Relaxed structures from a DFT study of an adatom of Sn on free-standing monolayer phosphorene

They can include metastable forms and reference structures, such as a clean host or a free molecule. Learned potentials proposed many of the starting structures, and made any amorphous part.

A slab (P144Sn, charge -2), relaxed in r2SCAN+rVV10:
145
Lattice="19.7268 0 0 0 27.5215 0 0 0 18" pbc="T T F"
P 14.751 2.803 7.044
P 1.705 20.942 7.028
P 4.995 20.973 7.041
P 0.077 22.44 7.047
P 3.332 22.431 7.026
P 6.61 22.479 7.05
P 18.078 25.669 7.017
P 0.005 27.088 7.022
P 1.583 2.708 7.145
P 4.879 2.688 7.148
P 8.175 2.716 7.111
P 11.473 2.755 7.069
P 18.006 2.794 7.067
P 6.516 4.166 7.141
P 9.809 4.199 7.109
P 19.697 4.207 7.121
P 13.088 4.261 7.067
P 16.379 4.292 7.054
P 11.478 7.322 7.148
P 14.766 7.327 7.141
P 18.062 7.317 7.149
P 1.664 16.437 7.134
P 4.962 16.429 7.138
P 8.254 16.44 7.15
P 18.098 16.447 7.143
P 0.021 17.907 7.121
P 3.317 17.897 7.114
P 6.605 17.902 7.122
P 9.894 17.915 7.136
P 13.183 17.928 7.146
P 16.459 17.918 7.136
P 8.273 21.033 7.082
P 18.113 21.025 7.093
P 11.566 21.066 7.113
P 14.845 21.072 7.138
P 9.907 22.517 7.089
P 13.204 22.544 7.125
P 16.5 22.524 7.121
P 1.639 25.615 7.107
P 4.922 25.625 7.063
P 8.218 25.643 7.067
P 11.521 25.652 7.078
P 14.812 25.665 7.085
P 3.271 27.091 7.092
P 6.562 27.104 7.084
P 9.865 27.113 7.07
P 13.16 27.131 7.065
P 16.445 27.141 7.11
P 3.237 4.16 7.167
P 1.623 7.306 7.165
P 4.899 7.296 7.174
P 8.188 7.309 7.164
P 3.266 8.772 7.18
P 6.54 8.767 7.181
P 9.829 8.784 7.171
P 13.12 8.795 7.159
P 16.419 8.786 7.156
P 19.712 8.777 7.166
P 1.643 11.877 7.178
P 4.929 11.876 7.185
P 8.217 11.878 7.186
P 11.509 11.879 7.185
P 14.796 11.879 7.179
P 18.082 11.878 7.175
P 0.001 13.343 7.171
P 3.287 13.343 7.175
P 6.574 13.343 7.181
P 9.865 13.344 7.182
P 13.154 13.346 7.18
P 16.44 13.345 7.173
P 11.542 16.456 7.159
P 14.817 16.452 7.157
P 19.61 0.449 9.091
P 13.164 0.468 9.149
P 14.783 1.955 9.131
P 3.3 23.268 9.117
P 6.587 23.32 9.143
P 4.919 24.755 9.142
P 18.199 24.773 9.081
P 3.257 0.342 9.212
P 6.559 0.379 9.194
P 9.865 0.419 9.166
P 16.433 0.45 9.224
P 4.895 1.832 9.235
P 8.196 1.862 9.196
P 11.496 1.903 9.157
P 18.008 1.991 9.171
P 6.539 4.983 9.244
P 9.833 4.995 9.218
P 13.116 5.011 9.191
P 16.399 5.013 9.191
P 19.682 5 9.239
P 8.183 6.454 9.25
P 11.469 6.474 9.235
P 14.758 6.482 9.231
P 18.046 6.477 9.247
P 3.325 18.747 9.202
P 0.036 18.751 9.217
P 6.614 18.755 9.206
P 9.9 18.775 9.221
P 13.188 18.777 9.237
P 16.478 18.767 9.235
P 1.683 20.215 9.163
P 4.967 20.216 9.164
P 8.25 20.233 9.19
P 11.544 20.245 9.214
P 14.839 20.239 9.238
P 18.127 20.227 9.209
P 0.074 23.231 9.155
P 9.888 23.361 9.179
P 13.188 23.39 9.216
P 16.474 23.407 9.242
P 1.649 24.773 9.217
P 8.219 24.804 9.158
P 11.524 24.844 9.184
P 14.826 24.88 9.2
P 1.609 1.815 9.262
P 3.243 4.989 9.269
P 1.604 6.461 9.266
P 4.895 6.451 9.268
P 3.27 9.589 9.286
P 6.559 9.587 9.283
P 9.847 9.588 9.275
P 13.137 9.589 9.27
P 16.429 9.585 9.27
P 19.713 9.587 9.279
P 1.628 11.057 9.285
P 4.917 11.056 9.288
P 8.204 11.057 9.284
P 11.493 11.057 9.283
P 14.787 11.053 9.28
P 18.072 11.055 9.281
P 0.01 14.18 9.272
P 3.296 14.181 9.272
P 6.589 14.177 9.275
P 9.879 14.177 9.276
P 13.166 14.178 9.278
P 16.454 14.178 9.275
P 1.653 15.649 9.252
P 4.945 15.645 9.253
P 8.236 15.647 9.258
P 11.524 15.647 9.266
P 14.812 15.646 9.268
P 18.096 15.648 9.26
Sn 18.903 26.367 10.983

A slab (P144Sn, charge +2), relaxed in HSE06:
145
Lattice="19.7035 0 0 0 27.4992 0 0 0 18" pbc="T T F"
P 1.636 25.62 7.033
P 1.636 2.876 7.148
P 3.3 27.051 7.083
P 19.676 27.051 7.084
P 4.956 25.595 7.183
P 14.754 25.614 7.249
P 18.02 25.596 7.181
P 6.581 27.093 7.222
P 16.395 27.094 7.222
P 4.903 2.725 7.348
P 18.073 2.725 7.349
P 3.331 4.276 7.325
P 19.645 4.276 7.326
P 1.637 20.972 7.341
P 3.276 22.441 7.287
P 19.7 22.441 7.285
P 6.561 22.488 7.33
P 9.847 22.494 7.332
P 13.128 22.494 7.33
P 16.415 22.488 7.327
P 8.222 25.614 7.251
P 11.488 25.618 7.275
P 9.854 27.098 7.281
P 13.122 27.099 7.28
P 8.209 2.7 7.364
P 11.488 2.703 7.366
P 14.768 2.7 7.365
P 6.565 4.166 7.41
P 9.847 4.176 7.406
P 13.129 4.177 7.406
P 16.411 4.166 7.411
P 4.936 20.998 7.357
P 8.206 21.022 7.373
P 11.487 21.02 7.369
P 14.77 21.022 7.37
P 18.04 20.998 7.354
P 1.636 7.325 7.472
P 4.928 7.312 7.485
P 8.203 7.288 7.495
P 11.488 7.28 7.5
P 14.773 7.288 7.495
P 18.048 7.312 7.486
P 3.288 8.783 7.501
P 6.574 8.771 7.516
P 9.849 8.751 7.523
P 13.127 8.751 7.523
P 16.402 8.771 7.517
P 19.688 8.783 7.502
P 1.636 11.868 7.546
P 4.925 11.867 7.548
P 18.051 11.867 7.548
P 3.281 13.333 7.543
P 6.567 13.333 7.547
P 9.849 13.333 7.548
P 13.127 13.333 7.547
P 16.409 13.333 7.545
P 19.695 13.333 7.542
P 1.636 16.423 7.491
P 4.927 16.428 7.496
P 8.208 16.438 7.5
P 11.488 16.443 7.5
P 14.767 16.437 7.498
P 18.05 16.427 7.494
P 3.28 17.89 7.464
P 6.563 17.902 7.469
P 9.845 17.911 7.469
P 13.13 17.911 7.468
P 16.412 17.901 7.466
P 19.696 17.889 7.463
P 8.208 11.864 7.553
P 11.488 11.863 7.552
P 14.768 11.864 7.552
P 0.076 0.45 9.124
P 3.197 0.451 9.124
P 1.636 24.743 9.088
P 1.636 1.99 9.179
P 6.566 0.334 9.334
P 16.41 0.333 9.333
P 3.308 23.341 9.346
P 19.668 23.34 9.345
P 4.914 24.847 9.287
P 14.768 24.836 9.348
P 18.061 24.846 9.284
P 9.847 0.359 9.386
P 13.129 0.358 9.386
P 4.924 1.809 9.419
P 8.195 1.824 9.42
P 11.488 1.836 9.427
P 14.781 1.823 9.42
P 18.051 1.808 9.42
P 0.001 4.977 9.447
P 3.272 4.977 9.446
P 6.558 23.374 9.388
P 9.844 23.357 9.394
P 13.132 23.357 9.392
P 16.417 23.373 9.385
P 8.208 24.837 9.35
P 11.488 24.827 9.367
P 6.554 4.948 9.507
P 9.843 4.935 9.51
P 13.133 4.935 9.51
P 16.422 4.948 9.508
P 1.636 6.448 9.523
P 4.923 6.431 9.541
P 18.053 6.431 9.542
P 3.28 18.771 9.518
P 6.566 18.784 9.523
P 9.847 18.793 9.524
P 13.13 18.793 9.523
P 16.41 18.784 9.521
P 19.695 18.771 9.516
P 1.636 20.234 9.45
P 4.916 20.245 9.462
P 18.059 20.245 9.459
P 8.202 20.261 9.476
P 11.488 20.264 9.474
P 14.774 20.261 9.473
P 8.204 6.41 9.552
P 11.488 6.405 9.558
P 14.772 6.41 9.553
P 3.279 9.565 9.595
P 6.566 9.562 9.606
P 9.846 9.553 9.611
P 13.13 9.553 9.611
P 16.41 9.562 9.607
P 19.697 9.565 9.595
P 1.636 11.035 9.618
P 4.923 11.033 9.621
P 8.209 11.031 9.627
P 11.488 11.024 9.625
P 14.767 11.031 9.627
P 18.053 11.033 9.621
P 3.28 14.175 9.612
P 6.566 14.177 9.616
P 9.849 14.181 9.617
P 13.128 14.181 9.616
P 16.41 14.178 9.614
P 19.696 14.175 9.612
P 1.636 15.644 9.585
P 4.922 15.646 9.589
P 18.054 15.646 9.587
P 8.206 15.651 9.593
P 11.488 15.655 9.593
P 14.77 15.651 9.591
Sn 1.638 26.648 10.967

A slab (P144Sn, charge +1, net moment 1 μB), relaxed in HSE06:
145
Lattice="19.7035 0 0 0 27.4992 0 0 0 18" pbc="T T F"
P 1.649 2.714 6.989
P 19.686 4.127 6.976
P 3.296 4.174 7.049
P 1.67 7.336 7.009
P 4.943 7.311 7.023
P 8.227 7.282 7.046
P 3.316 8.802 7.011
P 6.597 8.769 7.028
P 4.935 11.879 7.046
P 8.22 11.869 7.047
P 6.58 13.345 7.049
P 4.927 2.694 7.082
P 8.206 2.689 7.104
P 11.485 2.684 7.1
P 14.762 2.676 7.082
P 18.039 2.666 7.065
P 16.407 4.148 7.066
P 6.571 4.166 7.067
P 9.849 4.159 7.084
P 13.127 4.155 7.087
P 14.794 7.249 7.097
P 11.511 7.264 7.071
P 18.09 7.26 7.107
P 9.876 8.744 7.05
P 13.159 8.727 7.072
P 16.437 8.714 7.095
P 19.697 8.766 7.054
P 1.645 11.88 7.054
P 11.504 11.861 7.057
P 14.787 11.859 7.066
P 18.064 11.87 7.067
P -0.002 13.344 7.06
P 3.29 13.347 7.051
P 9.864 13.335 7.054
P 13.145 13.33 7.062
P 16.421 13.336 7.066
P 1.637 16.459 7.078
P 4.923 16.46 7.077
P 8.206 16.46 7.078
P 11.487 16.459 7.079
P 14.769 16.458 7.08
P 18.054 16.459 7.08
P 3.279 17.928 7.093
P 6.564 17.929 7.094
P 9.846 17.93 7.094
P 13.128 17.929 7.093
P 16.411 17.928 7.092
P 19.697 17.927 7.091
P 1.632 21.037 7.123
P 4.914 21.044 7.132
P 8.19 21.05 7.133
P 11.469 21.044 7.128
P 14.753 21.036 7.121
P 18.043 21.033 7.116
P 3.271 22.509 7.149
P 9.831 22.517 7.146
P 13.113 22.509 7.136
P 16.398 22.501 7.131
P 19.688 22.5 7.135
P 1.636 25.592 7.14
P 11.458 25.612 7.139
P 14.739 25.589 7.117
P 18.018 25.558 7.1
P 16.392 27.047 7.099
P 19.665 27.022 7.084
P 9.823 27.09 7.143
P 13.108 27.073 7.12
P 6.548 22.519 7.152
P 4.898 25.64 7.181
P 8.176 25.628 7.16
P 3.246 27.093 7.177
P 6.541 27.105 7.169
P 1.561 1.842 9.038
P 0.073 5.041 9.005
P 3.292 5.025 9.119
P 6.567 5.017 9.134
P 1.691 6.534 9.089
P 4.941 6.501 9.108
P 8.215 6.478 9.132
P 0.017 9.589 9.129
P 3.299 9.59 9.1
P 6.581 9.578 9.111
P 9.862 9.57 9.127
P 13.146 9.566 9.144
P 8.224 11.044 9.124
P 11.505 11.037 9.134
P 14.786 11.037 9.145
P 18.071 11.049 9.146
P 1.658 11.058 9.129
P 4.944 11.054 9.122
P 6.571 14.15 9.133
P 9.854 14.147 9.136
P 13.136 14.149 9.142
P -0.001 14.156 9.14
P 3.285 14.153 9.134
P 16.418 14.155 9.145
P 1.643 15.622 9.149
P 4.929 15.619 9.147
P 8.213 15.618 9.147
P 11.494 15.617 9.149
P 9.834 0.427 9.215
P 13.119 0.408 9.193
P 16.395 0.388 9.172
P 19.643 0.353 9.154
P 6.547 0.454 9.237
P 4.916 1.945 9.188
P 8.202 1.914 9.202
P 11.485 1.889 9.189
P 14.767 1.87 9.167
P 18.042 1.865 9.155
P 16.417 4.94 9.155
P 9.849 4.998 9.156
P 13.132 4.972 9.169
P 14.787 6.432 9.177
P 18.057 6.422 9.2
P 11.501 6.458 9.155
P 16.434 9.573 9.158
P 14.774 15.622 9.152
P 18.059 15.623 9.152
P 3.273 18.726 9.179
P 6.558 18.726 9.182
P 9.84 18.73 9.181
P 13.122 18.73 9.18
P 16.406 18.729 9.177
P 19.691 18.728 9.176
P 1.63 20.195 9.191
P 4.915 20.195 9.198
P 8.197 20.199 9.2
P 11.48 20.2 9.196
P 14.763 20.199 9.191
P 18.049 20.197 9.187
P 3.263 23.315 9.233
P 6.547 23.328 9.237
P 9.83 23.33 9.229
P 13.111 23.323 9.218
P 16.391 23.312 9.212
P 19.677 23.307 9.217
P 1.613 24.777 9.219
P 4.899 24.793 9.249
P 8.187 24.801 9.237
P 11.473 24.799 9.221
P 14.755 24.79 9.204
P 18.036 24.777 9.192
P 3.278 0.463 9.256
Sn 0.824 3.461 11.024

A slab (P144Sn, charge -1, net moment 1 μB), relaxed in HSE06:
145
Lattice="19.7035 0 0 0 27.4992 0 0 0 18" pbc="T T F"
P 11.494 2.771 7.036
P 9.821 4.195 7.04
P 13.067 4.323 6.976
P 1.614 7.264 7.025
P 4.9 7.283 7.015
P 8.184 7.305 6.996
P 11.455 7.303 6.998
P 14.754 7.269 7.018
P 18.042 7.254 7.041
P 3.251 8.742 6.999
P 16.405 8.73 7.002
P 19.676 8.732 7.006
P 6.536 8.764 6.991
P 9.818 8.785 6.984
P 13.117 8.752 6.987
P 1.631 11.865 6.968
P 4.912 11.868 6.966
P 8.196 11.869 6.966
P 11.484 11.863 6.963
P 14.769 11.858 6.964
P 18.052 11.86 6.967
P 3.271 13.337 6.967
P 6.555 13.339 6.966
P 9.843 13.335 6.965
P 13.129 13.331 6.966
P 16.41 13.329 6.967
P 19.692 13.332 6.968
P 1.65 16.448 6.984
P 4.939 16.443 6.984
P 8.219 16.447 6.987
P 11.498 16.446 6.987
P 14.776 16.445 6.984
P 18.064 16.448 6.982
P 0.006 17.916 7.006
P 3.298 17.913 7.004
P 6.578 17.917 7.005
P 9.86 17.919 7.007
P 13.139 17.92 7.01
P 16.42 17.915 7.006
P 1.689 20.987 7.042
P 4.894 2.699 7.104
P 8.191 2.715 7.069
P 14.693 2.797 7.068
P 3.256 4.179 7.081
P 6.533 4.168 7.057
P 16.404 4.181 7.097
P 4.962 21.028 7.067
P 8.24 21.048 7.074
P 14.77 21 7.059
P 18.075 21.005 7.055
P 11.515 21.05 7.079
P 0.039 22.453 7.093
P 3.308 22.485 7.098
P 6.593 22.51 7.105
P 9.878 22.522 7.113
P 13.165 22.512 7.128
P 16.423 22.465 7.101
P 8.25 25.61 7.146
P 18.086 25.627 7.14
P 6.591 27.067 7.137
P 9.898 27.079 7.133
P 1.63 2.679 7.173
P 19.63 4.077 7.169
P 1.645 25.606 7.238
P 4.943 25.599 7.159
P 11.567 25.634 7.183
P 0.016 27.074 7.23
P 3.293 27.063 7.193
P 13.204 27.116 7.234
P 17.965 2.621 7.275
P 14.844 25.65 7.281
P 16.493 27.08 7.522
P 4.904 11.062 9.048
P 11.478 11.059 9.045
P 14.762 11.051 9.046
P 3.281 14.147 9.047
P 6.565 14.143 9.048
P 9.849 14.138 9.047
P 13.133 14.139 9.047
P 16.417 14.143 9.047
P 19.7 14.146 9.048
P 11.525 1.97 9.133
P 14.8 2.069 9.117
P 3.263 5.03 9.139
P 6.547 5.036 9.115
P 9.826 5.046 9.105
P 13.086 5.035 9.08
P 1.608 6.483 9.118
P 4.904 6.5 9.104
P 8.183 6.507 9.082
P 11.458 6.524 9.085
P 14.738 6.496 9.11
P 18.027 6.485 9.139
P 3.264 9.591 9.064
P 6.549 9.6 9.06
P 9.826 9.602 9.058
P 13.116 9.586 9.058
P 16.402 9.582 9.067
P 19.687 9.587 9.069
P 1.623 11.058 9.05
P 8.187 11.075 9.05
P 18.044 11.051 9.05
P 1.639 15.614 9.055
P 4.926 15.612 9.056
P 8.21 15.609 9.056
P 11.491 15.606 9.055
P 14.774 15.609 9.054
P 18.058 15.612 9.053
P 0.015 18.693 9.098
P 3.307 18.693 9.095
P 6.587 18.702 9.096
P 9.865 18.705 9.098
P 13.143 18.697 9.103
P 16.434 18.696 9.097
P 1.663 20.158 9.112
P 4.944 20.168 9.126
P 8.226 20.173 9.128
P 11.507 20.172 9.133
P 14.79 20.162 9.125
P 18.078 20.164 9.121
P 18.145 24.634 9.119
P 6.594 0.439 9.194
P 9.896 0.49 9.17
P 13.211 0.581 9.245
P 4.942 1.896 9.193
P 8.222 1.916 9.151
P 16.376 5.019 9.162
P 19.67 5.014 9.195
P 0.072 23.149 9.205
P 16.436 23.217 9.21
P 3.313 23.264 9.197
P 6.599 23.298 9.195
P 9.882 23.309 9.205
P 13.159 23.272 9.233
P 4.942 24.749 9.221
P 8.237 24.777 9.217
P 11.535 24.771 9.245
P 3.319 0.413 9.254
P 0.003 0.468 9.277
P 1.7 1.905 9.261
P 1.639 24.72 9.287
P 14.821 24.729 9.303
P 18.036 1.907 9.401
P 16.614 0.2 9.655
Sn 18.527 26.296 11.037

A slab (P144Sn), relaxed in HSE06:
145
Lattice="19.7035 0 0 0 27.4992 0 0 0 18" pbc="T T F"
P 11.462 2.735 7.028
P 14.738 2.783 6.999
P 17.986 2.768 7.042
P 13.075 4.241 7.012
P 16.364 4.271 7
P 3.34 22.405 7.049
P 18.062 25.63 7.02
P 0.013 27.049 7.007
P 1.58 2.667 7.143
P 4.883 2.661 7.12
P 8.171 2.692 7.072
P 3.234 4.12 7.127
P 6.514 4.144 7.091
P 9.799 4.18 7.053
P 19.679 4.177 7.083
P 1.628 7.286 7.094
P 4.904 7.28 7.095
P 8.186 7.29 7.081
P 11.468 7.305 7.066
P 14.752 7.31 7.063
P 18.047 7.3 7.077
P 3.269 8.754 7.098
P 6.543 8.754 7.096
P 9.822 8.768 7.086
P 13.108 8.78 7.075
P 16.404 8.772 7.077
P 19.696 8.762 7.089
P 1.65 11.871 7.111
P 4.935 11.871 7.112
P 8.218 11.871 7.112
P 11.5 11.873 7.11
P 14.784 11.874 7.109
P 18.069 11.873 7.109
P 0.01 13.341 7.12
P 3.294 13.339 7.119
P 6.578 13.34 7.121
P 9.861 13.341 7.122
P 13.144 13.342 7.123
P 16.428 13.342 7.122
P 1.674 16.436 7.125
P 4.97 16.427 7.124
P 8.256 16.438 7.134
P 18.085 16.445 7.138
P 11.535 16.453 7.145
P 14.809 16.453 7.149
P 0.031 17.906 7.138
P 3.326 17.896 7.124
P 6.611 17.901 7.126
P 9.892 17.915 7.141
P 1.712 20.919 7.063
P 5.002 20.948 7.073
P 8.278 21.011 7.115
P 18.1 21.015 7.147
P 0.09 22.422 7.095
P 6.616 22.454 7.079
P 9.906 22.498 7.125
P 1.646 25.575 7.123
P 4.931 25.583 7.075
P 8.219 25.603 7.082
P 11.511 25.615 7.098
P 14.797 25.631 7.103
P 3.28 27.048 7.089
P 6.566 27.064 7.084
P 9.859 27.077 7.072
P 13.146 27.096 7.067
P 16.43 27.105 7.112
P 13.174 17.926 7.157
P 16.45 17.92 7.156
P 11.562 21.046 7.155
P 14.842 21.071 7.191
P 13.193 22.529 7.175
P 16.496 22.524 7.197
P 19.59 0.421 9.044
P 9.86 0.427 9.138
P 13.151 0.48 9.117
P 8.192 1.869 9.148
P 11.485 1.915 9.107
P 14.771 1.966 9.073
P 17.988 1.977 9.12
P 9.825 4.993 9.134
P 13.102 5.007 9.107
P 16.378 5.011 9.102
P 11.46 6.471 9.137
P 14.739 6.482 9.134
P 18.026 6.474 9.149
P 3.305 23.244 9.114
P 6.59 23.296 9.149
P 4.924 24.732 9.139
P 18.19 24.789 9.071
P 3.27 0.334 9.176
P 6.564 0.378 9.166
P 16.408 0.446 9.191
P 1.613 1.801 9.225
P 4.9 1.83 9.194
P 3.249 4.984 9.187
P 6.54 4.98 9.163
P 19.664 5 9.156
P 4.897 6.448 9.17
P 1.612 6.459 9.17
P 8.179 6.454 9.153
P 3.279 9.571 9.178
P 6.56 9.569 9.177
P 9.842 9.569 9.17
P 13.126 9.569 9.163
P 16.412 9.568 9.163
P 19.699 9.57 9.17
P 1.638 11.039 9.184
P 4.922 11.04 9.185
P 8.203 11.039 9.184
P 11.486 11.039 9.182
P 14.772 11.036 9.179
P 18.056 11.036 9.18
P 0.022 14.149 9.202
P 3.306 14.149 9.2
P 6.592 14.146 9.203
P 9.876 14.146 9.206
P 13.156 14.146 9.208
P 16.44 14.146 9.206
P 1.666 15.618 9.203
P 4.953 15.616 9.203
P 8.236 15.616 9.21
P 11.518 15.617 9.217
P 14.799 15.615 9.219
P 18.083 15.616 9.211
P 0.051 18.723 9.214
P 3.338 18.715 9.198
P 6.617 18.726 9.2
P 9.898 18.743 9.217
P 13.18 18.749 9.235
P 16.465 18.738 9.235
P 1.699 20.187 9.167
P 4.975 20.192 9.172
P 8.252 20.205 9.199
P 11.537 20.217 9.229
P 18.116 20.198 9.223
P 0.09 23.234 9.164
P 9.884 23.343 9.192
P 13.176 23.382 9.239
P 1.669 24.766 9.215
P 8.216 24.784 9.161
P 11.512 24.833 9.192
P 14.807 24.877 9.203
P 14.828 20.214 9.254
P 16.463 23.411 9.27
Sn 18.895 26.369 11.001

A slab (P144Sn, charge +2), relaxed in rev-vdW-DF2:
145
Lattice="19.8523 0 0 0 27.2467 0 0 0 18" pbc="T T F"
P 0 4.153 7.005
P 1.67 2.694 7.054
P 18.182 2.695 7.055
P 0 26.707 7.076
P 8.279 2.649 7.24
P 11.574 2.649 7.241
P 4.978 2.653 7.187
P 14.875 2.653 7.188
P 3.338 4.174 7.152
P 6.632 4.156 7.215
P 9.927 4.152 7.24
P 13.221 4.156 7.216
P 16.514 4.174 7.153
P 1.655 7.248 7.228
P 18.197 7.248 7.229
P 0 8.741 7.246
P 1.707 25.275 7.207
P 18.145 25.275 7.208
P 4.961 7.199 7.272
P 8.273 7.192 7.274
P 11.579 7.192 7.274
P 14.891 7.199 7.273
P 3.326 8.716 7.262
P 6.619 8.688 7.288
P 9.926 8.691 7.288
P 13.233 8.688 7.289
P 16.526 8.716 7.263
P 4.966 11.742 7.332
P 8.271 11.729 7.335
P 11.581 11.73 7.335
P 14.886 11.742 7.333
P 1.657 11.754 7.329
P 18.195 11.754 7.329
P 0 13.245 7.322
P 3.316 13.241 7.328
P 6.624 13.231 7.337
P 9.926 13.222 7.339
P 13.229 13.231 7.337
P 16.536 13.241 7.328
P 1.658 16.281 7.344
P 4.97 16.281 7.349
P 14.882 16.281 7.349
P 18.194 16.281 7.344
P 0 17.771 7.343
P 3.315 17.773 7.346
P 16.538 17.773 7.346
P 1.664 20.807 7.312
P 4.978 20.816 7.332
P 8.275 20.839 7.341
P 11.578 20.839 7.341
P 14.875 20.816 7.332
P 18.188 20.807 7.312
P 0 22.292 7.314
P 3.32 22.3 7.326
P 6.616 22.328 7.339
P 9.926 22.336 7.344
P 13.236 22.328 7.339
P 16.532 22.301 7.327
P 4.965 25.382 7.301
P 8.273 25.372 7.299
P 11.58 25.372 7.299
P 14.887 25.383 7.302
P 3.292 26.849 7.272
P 16.56 26.849 7.273
P 6.622 26.873 7.286
P 9.926 26.87 7.288
P 13.231 26.873 7.287
P 8.276 16.281 7.352
P 11.577 16.281 7.352
P 6.624 17.775 7.353
P 9.926 17.778 7.352
P 13.229 17.775 7.353
P 1.573 1.812 9.137
P 18.279 1.812 9.139
P 0 5.018 9.102
P 0 0.247 9.178
P 4.967 1.941 9.34
P 14.886 1.94 9.341
P 3.299 4.885 9.3
P 16.554 4.885 9.301
P 3.319 0.434 9.414
P 6.609 0.424 9.405
P 9.926 0.414 9.411
P 13.243 0.424 9.406
P 16.534 0.433 9.414
P 8.273 1.916 9.386
P 11.58 1.916 9.387
P 6.62 4.893 9.359
P 9.926 4.903 9.378
P 13.233 4.893 9.36
P 1.69 6.431 9.355
P 4.958 6.382 9.391
P 8.269 6.398 9.395
P 11.583 6.398 9.395
P 14.894 6.382 9.393
P 18.163 6.431 9.355
P 6.614 9.438 9.426
P 9.926 9.434 9.428
P 13.238 9.438 9.427
P 0 9.466 9.391
P 3.305 9.456 9.403
P 16.547 9.456 9.404
P 1.656 10.955 9.445
P 18.196 10.955 9.445
P 1.655 20.05 9.444
P 18.197 20.05 9.444
P 0 23.088 9.428
P 3.311 23.102 9.445
P 16.541 23.102 9.446
P 1.649 24.582 9.363
P 4.954 24.61 9.433
P 8.268 24.625 9.438
P 11.584 24.625 9.438
P 14.898 24.61 9.434
P 18.204 24.582 9.363
P 4.967 10.941 9.451
P 8.272 10.931 9.454
P 11.58 10.931 9.454
P 14.886 10.941 9.451
P 0 14.008 9.452
P 3.311 14.006 9.457
P 6.62 14.001 9.466
P 9.926 13.995 9.469
P 13.233 14.001 9.466
P 16.542 14.006 9.458
P 1.656 15.501 9.467
P 4.967 15.498 9.472
P 8.275 15.493 9.476
P 11.577 15.493 9.476
P 14.885 15.498 9.472
P 18.196 15.501 9.467
P 0 18.556 9.464
P 3.311 18.558 9.468
P 6.624 18.559 9.477
P 9.926 18.567 9.476
P 13.229 18.559 9.477
P 16.541 18.558 9.468
P 4.967 20.051 9.461
P 8.272 20.061 9.469
P 11.581 20.061 9.469
P 14.885 20.051 9.462
P 6.617 23.125 9.46
P 9.926 23.13 9.465
P 13.235 23.124 9.46
Sn 0.002 3.111 10.995

A slab (P144Sn, charge +1, net moment 1 μB), relaxed in rev-vdW-DF2:
145
Lattice="19.8523 0 0 0 27.2467 0 0 0 18" pbc="T T F"
P 1.692 2.726 7.03
P 3.354 4.214 7.032
P 18.153 20.762 7.039
P 19.816 22.249 7.035
P 1.665 25.393 6.96
P 19.842 26.83 6.96
P 11.601 2.64 7.105
P 14.91 2.628 7.125
P 4.982 2.687 7.066
P 8.292 2.658 7.085
P 18.229 2.651 7.123
P 9.953 4.144 7.087
P 13.261 4.128 7.105
P 16.561 4.124 7.113
P -0.001 4.178 7.068
P 6.65 4.168 7.067
P 1.664 7.207 7.073
P 4.981 7.206 7.069
P 8.287 7.194 7.074
P 11.595 7.185 7.083
P 14.902 7.186 7.088
P 18.203 7.199 7.084
P 0.003 8.695 7.059
P 3.323 8.697 7.054
P 6.638 8.696 7.06
P 9.944 8.684 7.068
P 13.247 8.679 7.073
P 16.547 8.688 7.07
P 1.656 11.743 7.059
P 4.967 11.742 7.06
P 8.275 11.741 7.063
P 11.58 11.741 7.064
P 14.886 11.742 7.064
P 18.196 11.742 7.061
P -0.001 13.235 7.06
P 3.311 13.235 7.061
P 6.621 13.236 7.064
P 9.927 13.237 7.064
P 13.232 13.236 7.064
P 16.54 13.236 7.061
P 1.651 16.283 7.064
P 4.96 16.289 7.074
P 8.26 16.298 7.077
P 11.563 16.293 7.072
P 14.869 16.281 7.065
P 18.185 16.28 7.06
P 3.304 17.778 7.09
P 6.605 17.791 7.093
P 9.912 17.792 7.087
P 13.22 17.783 7.079
P 16.526 17.772 7.076
P 19.843 17.771 7.08
P 1.655 20.797 7.073
P 8.247 20.848 7.108
P 11.554 20.832 7.091
P 14.857 20.808 7.072
P 4.946 20.851 7.117
P 3.278 22.324 7.125
P 6.597 22.347 7.127
P 9.907 22.336 7.107
P 13.216 22.318 7.088
P 16.526 22.289 7.071
P 18.187 25.344 7.061
P 4.965 25.375 7.072
P 8.272 25.367 7.096
P 11.579 25.361 7.095
P 14.884 25.352 7.078
P 16.542 26.848 7.073
P 3.32 26.879 7.059
P 6.624 26.871 7.077
P 9.929 26.862 7.095
P 13.235 26.856 7.097
P 0.077 0.464 9.04
P 1.578 24.514 9.041
P 16.552 0.332 9.216
P 3.301 0.417 9.191
P 6.617 0.405 9.202
P 9.928 0.385 9.224
P 13.24 0.362 9.233
P 4.978 1.915 9.199
P 8.279 1.89 9.215
P 11.593 1.871 9.234
P 1.708 1.975 9.158
P 0.02 4.95 9.193
P 6.633 4.937 9.195
P 9.94 4.927 9.211
P 13.251 4.922 9.224
P 16.564 4.933 9.227
P 3.328 4.951 9.169
P 1.673 6.444 9.2
P 4.986 6.44 9.198
P 8.29 6.427 9.204
P 11.597 6.418 9.213
P 14.903 6.421 9.22
P 18.212 6.435 9.214
P 0.005 9.476 9.181
P 3.316 9.474 9.178
P 6.627 9.473 9.185
P 9.934 9.47 9.191
P 13.241 9.472 9.194
P 16.547 9.477 9.19
P 1.661 10.967 9.183
P 4.971 10.966 9.184
P 8.281 10.966 9.189
P 11.586 10.965 9.19
P 14.891 10.969 9.191
P 18.202 10.969 9.187
P 3.305 14.006 9.188
P 6.616 14.006 9.192
P 9.921 14.011 9.191
P 13.225 14.009 9.19
P 16.536 14.009 9.186
P 19.846 14.008 9.185
P 1.65 15.499 9.185
P 4.96 15.498 9.193
P 8.266 15.504 9.196
P 11.573 15.506 9.194
P 14.88 15.502 9.189
P 18.191 15.501 9.183
P 3.296 18.542 9.221
P 13.217 18.55 9.209
P 16.522 18.537 9.205
P 19.834 18.533 9.207
P 6.605 18.556 9.225
P 9.91 18.559 9.218
P 1.635 20.028 9.199
P 4.944 20.044 9.232
P 14.874 20.04 9.201
P 18.179 20.026 9.176
P 8.256 20.055 9.228
P 11.567 20.05 9.216
P 19.799 23.003 9.162
P 9.914 23.106 9.235
P 13.228 23.088 9.218
P 16.53 23.063 9.203
P 4.955 24.645 9.216
P 8.268 24.616 9.233
P 11.58 24.592 9.225
P 14.891 24.573 9.204
P 18.206 24.561 9.193
P 14.907 1.848 9.252
P 18.195 1.85 9.263
P 3.312 23.128 9.265
P 6.601 23.13 9.253
Sn 0.829 26.113 11.04
